At the r2SCAN level, an arsenic-on-oxygen substitution (As<sub>O</sub>) (next to 2 Ge and 1 Si) in ordered Ge<sub>0.5</sub>Si<sub>0.5</sub>O<sub>2</sub> (space group Cmmm, No. 65) (1 in 32) shows a substitutional energy of 10.26 eV.

According to PBEsol, a copper-on-gold substitution (Cu<sub>Au</sub>) (3-fold site) in Sr<sub>3</sub>Au<sub>4</sub>Al<sub>2</sub> (space group C2/m, No. 12) (1 in 12) has a substitutional energy of 1.30 eV.

At the r2SCAN+SOC level, a niobium-on-silicon substitution (Nb<sub>Si</sub>) in ThSi2-type yttrium disilicide (space group I4<sub>1</sub>/amd, No. 141) (1 in 20) (remark: doubtful: it includes the strain energy of another functional's geometry) shows a substitutional energy of 0.72 eV.

At the HSE06 level, a zinc-on-mercury substitution (Zn<sub>Hg</sub>) in wurtz-stannite Cu<sub>2</sub>HgSiS<sub>4</sub> (1 in 4) (remark: doubtful: it includes the strain energy of another functional's geometry) shows a substitutional energy of -1.34 eV.

At the MACE-MPA-0 (machine-learned potential) level, Ni substituting for Sn in α-Sn (space group Fd-3m) (1 in 32) shows a substitutional energy of 0.37 eV.

At the MS-B86bl level, an arsenic-on-tellurium substitution (As<sub>Te</sub>) (next to 3 Mg and 1 Zn) in MgZn<sub>2</sub>SeTe<sub>2</sub> (space group P3m1, No. 156) (1 in 18) (remark: doubtful: it includes the strain energy of another functional's geometry) shows a substitutional energy of 1.60 eV.

At the HSE06 level, a nickel-on-iron substitution (Ni<sub>Fe</sub>) in iron dinitride (space group Pnnm, No. 58) (1 in 8) shows a substitutional energy of -0.57 eV.

According to PET-MAD-S 1.6 (machine-learned potential), As substituting for Te (site 2 of 3) in SnSiTe3 (space group P-1) (1 in 18) has a substitutional energy of 1.06 eV.

At the GAM level, Ti substituting for In in In2S3 (space group R-3c) (1 in 16) (remark: doubtful: it includes the strain energy of another functional's geometry) shows a substitutional energy of -0.87 eV.

According to vdW-DF3-opt2, a gallium-on-beryllium substitution (Ga<sub>Be</sub>) in BeHgS<sub>2</sub> (space group P-4m2, No. 115) (1 in 8) (remark: doubtful: it includes the strain energy of another functional's geometry) has a substitutional energy of 1.58 eV.

At the SCAN+rVV10 level, a hydrogen-on-oxygen substitution (H<sub>O</sub>) in strontium indate (space group Fd-3m, No. 227) (1 in 16) (remark: doubtful: it includes the strain energy of another functional's geometry) shows a substitutional energy of 4.94 eV.

According to PBEsol, a chlorine-on-selenium substitution (Cl<sub>Se</sub>) in Ga<sub>2</sub>Se<sub>2</sub>Te (space group I4<sub>1</sub>md, No. 109) (1 in 12) has a substitutional energy of 0.63 eV.

According to MACE-MPA-0 (machine-learned potential), a lithium-on-vanadium substitution (Li<sub>V</sub>) (12-fold site) in V<sub>5</sub>Se<sub>4</sub> (space group I4/m, No. 87) (1 in 15) has a substitutional energy of 0.82 eV.

According to r2SCAN-L, an aluminum-on-iron substitution (Al<sub>Fe</sub>) in V<sub>6</sub>FeIr (space group Pm-3, No. 200) (1 in 4) (remark: doubtful: it includes the strain energy of another functional's geometry) has a substitutional energy of -0.29 eV.

According to r2SCAN, a rhenium-on-germanium substitution (Re<sub>Ge</sub>) in Hf<sub>3</sub>Ge<sub>2</sub> (space group P4/mbm, No. 127) (1 in 12) has a substitutional energy of 2.29 eV.

According to r2SCAN+D3(BJ), Te substituting for I (next to 1 Bi, 4 I, 4 O and 4 Y) in a sheet of YBiO2I2 (1 in 8) has a substitutional energy of 2.39 eV.

At the r2SCAN+SOC level, a tungsten-on-niobium substitution (W<sub>Nb</sub>) (site 2 of 2) in Ti<sub>2</sub>Si<sub>3</sub>Nb<sub>2</sub>C<sub>7</sub> (space group Cm, No. 8) (1 in 6) (remark: doubtful: it includes the strain energy of another functional's geometry) shows a substitutional energy of 0.99 eV.

At the PBEsol level, Ga substituting for Co in C15 NbCo2 (space group Fd-3m) (1 in 16) shows a substitutional energy of -0.63 eV.

At the LDA level, a silver-on-magnesium substitution (Ag<sub>Mg</sub>) in Ca<sub>5</sub>Mg (space group P-6m2, No. 187) (1 in 4) (remark: doubtful: it includes the strain energy of another functional's geometry) shows a substitutional energy of -0.72 eV.

According to r2SCAN, a bismuth-on-tin substitution (Bi<sub>Sn</sub>) (site 1 of 2) in MgGeSn<sub>2</sub>O<sub>6</sub> (space group R3, No. 146) (1 in 8) has a substitutional energy of 1.42 eV.

According to PET-OMat-S (machine-learned potential), an arsenic-on-aluminum substitution (As<sub>Al</sub>) in aluminum diboride (space group P6/mmm, No. 191) (1 in 18) has a substitutional energy of 2.92 eV.

At the HSE06 level, a lutetium-on-yttrium substitution (Lu<sub>Y</sub>) in Y<sub>4</sub>ScSe<sub>4</sub> (space group I4/m, No. 87) (1 in 16) shows a substitutional energy of 0.42 eV.

According to PBEsol, a silicon-on-boron substitution (Si<sub>B</sub>) in LaBS<sub>3</sub> (space group C2/m, No. 12) (1 in 8) has a substitutional energy of 0.77 eV.

At the PBEsol level, Co substituting for Fe in RuFeIr6 (space group P4/mmm) (1 in 4) (remark: doubtful) shows a substitutional energy of 0.14 eV.